Computed values

RPBE predicts that the (0001) SbTe surface (space group P-3m1) has a ΔE_O (RPBE) of 1.88 eV.